BEEF-vdW gives the neutral point defect Li_i in TiBiAl2O6 in R3, #146 (simulation box of 40 atoms) a density of states N(E) averaged over approximately E_F ± 0.4 eV of 0.276 states/eV per atom, a spin polarisation in the vicinity of the Fermi level of 93.71 %, a cell spin magnetic moment of 5.001 μ_B and a largest single-site spin moment (m_max) of 1.057 μ_B.
rev-vdW-DF2 gives Mg2Ta2Ir3 in R-3m, #166 a density of states N(E) averaged over approximately E_F ± 0.4 eV of 0.385 states/eV per atom.